First-principles data

Compound  Space group  Case  Functional  Remark  Result
LaAu3As2  P-1, triclinic  barium dopant on a lanthanum site (Ba_La), 1 in every 4 substituted  DFT-HSE06  doubtful: it includes the strain energy of another functional's geometry  ΔE_sub 0.84 eV
niobium gallium carbide MAX phase  -  -  MS1  -  DOS near EF (about ±0.4 eV) 0.392 states/eV per atom